We ran r²SCAN on neutral Co on the Sb site (Co(Sb)) in TiCoSb (titanium cobalt antimonide) (space group R3m, #160) (biaxially strained by -2% in the (111) plane (ordered-cell indices), supercell of 24 atoms) and found that its highest spin moment of any atom is 2.218 Bohr magnetons.
When K₄CdP₂ (space group R3̄m, #166) is calculated with r2SCAN+D3(BJ)-ATM, the ΔEf is -0.47 eV atom⁻¹.
When the (010) surface of HfSiO4 (space group Cmmm) (16.3 Å film) is calculated with MS2, the electron affinity χ is 5.59 eV.
When a sheet of Sn2S3Se (space group Pm) (1 layer) is calculated with SCAN (remark: doubtful), the electron affinity χ is 5.38 eV.
When the (100) face of ordered Sn₀.₅Si₀.₅O₂ (space group Pmn2₁, #31) (4.4 Å thin film) is calculated with r²SCAN, the theoretical smallest valence-to-conduction band gap at the same k-point is 0.281 eV.
When the (0001) face of Nb₃Te₄ (space group P6₃/m, #176) (9.1 Å thin film) is calculated with GGA-PBE, the work function Φ is 4.44 eV.
When the (112̄0) face of InBSb₂ (space group P3m1, #156) (6.1 Å thin film) is calculated with LDA (remark: doubtful), the D(E) averaged from about 0.2 eV below to about 0.2 eV above EF is 0.162 states/eV per atom.
In experiments on TiO2 (rutile, P42/mnm), the mean surface energy is 2.2 J/m² (anhydrous surface). When the (110) surface of rutile TiO2 (space group P42/mnm) (16.2 Å film) is calculated with SevenNet-l3i5 (machine-learned potential), the surface formation energy is 0.54 J m-2.